Simulation summary

| crystal | space group | case | method | calculated band gap [eV] |
|---|---|---|---|---|
| LaFe | R-3m, no. 166 | - | WC | 0.00 |
| Ir6CoGa5 | Immm | (001) surface, 19.1 Å film | PBEsol | 0.00 |
| AgIn4(110) | I4/m, no. 87 | film thickness 14.6 Å | PBEsol | 0.00 |
| Mg2CuNiGe2(010) | Ibam, no. 72 | film thickness 12.3 Å | r²SCAN | 0.00 |
| La3Cu4P4O2 | I4/mmm, no. 139 | - | HSE06 | 0.00 |
| Pb3CdS4 | Imm2, no. 44 | - | optB86b-vdW | 1.07 |
| Ga3Al2P4Sb(010) | Cm, no. 8 | film thickness 5.9 Å | LDA | 0.39 |
| Sn6AsTe3S2(010) | C2/m, no. 12 | film thickness 19.1 Å | TM | 0.00 |